rhombohedral CoCrN2 (space group R3m, #160) was studied in r2SCAN meta-GGA, where its G equals 49.8 GPa, its modulus of elasticity equals 137 GPa, its Poisson's ratio ν equals 0.38, its density equals 5.61 g/cm^3, its K equals 189 GPa and its universal anisotropy index A^U equals 2.3. triclinic C16H28Cu4I4N4O2S2 (space group P-1, #2) was studied in r2SCAN+rVV10, where its ΔE_f equals -0.19 eV per atom. Within r2SCAN+rVV10, tetragonal Hg2SiSe4 (space group I-4, #82) is found to have an effective mass of electrons in the (001) plane of 0.14 m_e and an electron effective mass along c of 0.18 m_e. Within r2SCAN meta-GGA, tetragonal YNb2Ga2 (space group I4/mmm, #139) is found to have an average Bader charge of Y of 1.65 e, an average Bader charge of Nb of 0.32 e and an average Bader charge of Ga of -1.14 e.